Computed values

r2SCAN+rVV10 run on SrThSb (space group I4/mmm) finished: shear modulus = 32 GPa, tensile modulus = 80 GPa
r²SCAN run on AlCoFeGe (space group F-43m) finished: bulk modulus B = 171 GPa
HSE run on AuBaTe3Y (space group Cmcm) finished: theoretical smallest valence-to-conduction band separation at the same k-point = 1.48 eV, theoretical SOC-corrected band gap = 0.97 eV
r²SCAN run on Cs2F9NaO3Rb2SnW (space group R3m) finished: V/N = 17.6 Å³/atom
r²SCAN run on ScZr3C3Br2 (space group P2/m) finished: V/N = 17.1 Å³/atom
r²SCAN run on Hf3Si2 (space group P4/mbm) finished: bulk modulus B = 150 GPa
HSE run on Ge2B2O5 (space group C2/c) finished: theoretical smallest valence-to-conduction band separation at the same k-point = 4.67 eV, theoretical SOC-corrected band gap = 4.44 eV, theoretical density = 2.57 g/cm3, decomposition energy (negative if stable) = 92 meV atom⁻¹
r²SCAN run on Bi3Rh(100) (space group Im-3) finished: hydrogen adsorption energy calculated with the r²SCAN functional = -0.11 eV, DFT-r2SCAN CH3 adsorption energy = 0.93 eV, r²SCAN adsorption energy difference ΔE_H − ΔE_CH3 = -1.04 eV
PBEsol ΔSCF run on BaO4SiSr (space group P212121) finished: Stokes shift of the Ce³⁺ emission = 0.29 eV
r²SCAN run on GaS2Y3 (space group Immm) finished: E_form = -1.79 eV per atom
r²SCAN run on MgMn8Al5S (space group I4/mmm) finished: magnetic moment per atom = 0.00 Bohr magnetons per atom
r²SCAN run on BeNi2V(103) (space group P4/mmm), ISPIN = 1 finished: work function φ = 4.79 eV